First-principles data

CuIn4AlO8 (F-43m)
functional: BEEF-vdW
density of electronic states g(E) within roughly 0.4 eV on either side of the Fermi level: 0.439 states/eV per atom
largest atomic spin magnetic moment: 0.170 μ_B

paramontroseite vanadium dioxide
functional: vdW-DF-C09
density of electronic states g(E) within roughly 0.4 eV on either side of the Fermi level: 0.517 states/eV per atom
near-E_F spin polarization: 88.40 %
largest atomic spin magnetic moment: 0.991 μ_B

trigonal Ta2Sn2SSe7 (No. 156), (0001)-plane biaxial strain: -1.6%
functional: r2SCAN+D3(BJ)
density of electronic states g(E) within roughly 0.4 eV on either side of the Fermi level: 0.306 states/eV per atom
E_strain: 6.384 meV per atom
average of the two in-plane principal stresses (tension taken as positive): -2.731 GPa

NiAu7 (I4/mmm)
functional: HSE
density of electronic states g(E) within roughly 0.4 eV on either side of the Fermi level: 0.281 states/eV per atom

trigonal SnNb2Ba3O9 (No. 164), (10-10) biaxial strain, ε_∥ = +2%, ε_⊥ = 0
functional: GGA-PBEsol
density of electronic states g(E) within roughly 0.4 eV on either side of the Fermi level: 0.294 states/eV per atom
E_strain: 12.32 meV per atom
average of the two in-plane principal stresses (tension taken as positive): 7.243 GPa

orthorhombic Cu12AgNiGe2 (No. 44), (001)-plane biaxial strain: -1.2%
functional: r²SCAN
density of electronic states g(E) within roughly 0.4 eV on either side of the Fermi level: 0.320 states/eV per atom
E_strain: 2.786 meV per atom
average of the two in-plane principal stresses (tension taken as positive): -2.908 GPa

tetragonal Ru3Fe (No. 139)
functional: DFT-LDA
density of electronic states g(E) within roughly 0.4 eV on either side of the Fermi level: 1.192 states/eV per atom
largest atomic spin magnetic moment: 1.033 μ_B
magnetocrystalline anisotropy energy (MAE, easy axis positive): 0.014 meV per atom
magnetocrystalline anisotropy energy density (positive for an easy axis): 0.183 MJ/m³
orbital magnetic moment μ_L of the most magnetic species: 0.041 μ_B

tetragonal Cu2Fe4Ti5Hf (No. 139)
functional: r²SCAN
density of electronic states g(E) within roughly 0.4 eV on either side of the Fermi level: 0.675 states/eV per atom